First-principles data

Au3Ag (C2/m), neutral H interstitial, 36-atom cell
functional: PBEsol
average DOS within approximately ±0.4 eV of the Fermi level: 0.274 states/eV per atom

alpha-LiFeO2-type lithium indate
functional: HSE06@PBE
computed E_g^dir: 4.031 eV

Ti4Ge3Si5 (C2), Sb substituting for Si (next to 3 Ge, 2 Si and 5 Ti), 20% Sb
functional: PBEsol
average DOS within approximately ±0.4 eV of the Fermi level: 0.328 states/eV per atom

TaMoS3Se (P3m1), neutral V_S center (site 2 of 3), 24-atom cell, from the pure elements
functional: optB88-vdW
remark: doubtful: it includes the strain energy of another functional's geometry
defect formation enthalpy ΔH_f: 3.3 eV